Simulation summary

crystal & case & functional & remark & share of the named motion in the band [%] \\
\hline
low-cristobalite SiO$_{2}$(101) (single-silanol coverage: 4.9 nm⁻²) & band of the bend of OH bonded to Si (mixed with the Si-O stretch of OH bonded to Si; motion of the slab's own bonds; one mode per cell) at the reacting site after the step O-Hf(C5H5)(NMe2)2* → O-HfH(C5H5)(NMe2)* + MeN=CH2 (earlier: HfCp(NMe2)3 binds at O-H and loses NMe2 as HNMe2), cell area 1.6 nm² & r2SCAN+rVV10 & the product may have lower forms & 47 \\